Calculated properties

crystal & space group & method & refractive index at 589 nm with excitons \\
\hline
Sr3CaO4 & Cmmm & HSE06+BSE & 1.989 \\